DFT results

1. low-density amorphous InGaZnO4 (4.75 g/cm³), O atom (bonded to 1 In, 1 Ga and 2 Zn; 2.91 Å from the defect) at an O vacancy holding two H (charge 0; as two H on metals; the missing O was bonded to 2 In and 1 Zn; nearest metals In at 2.1 Å, In at 2.5 Å, Zn at 2.5 Å, Zn at 2.6 Å and Zn at 3.7 Å): LAK on r2SCAN geometries (remark: such values missed their lab check; a learned potential made the glass) C_Q(¹⁷O) 2.87 MHz